Simulation summary

## diamond (C), arsenic at a substitutional site neighboring aluminum at a substitutional site, charge +2, atom: Al with 9 C at 1.79 to 2.18 Å and 1 As at 2.23 Å, part of the defect
r2SCAN ΔSCF results
remark: such values missed their lab check, which had only other elements; one k-point can split like atoms by about 0.3 eV
initial-state term of ΔE$_B$(Al 2p) (reference: Al on the C site, defect charge -1): 6.26 eV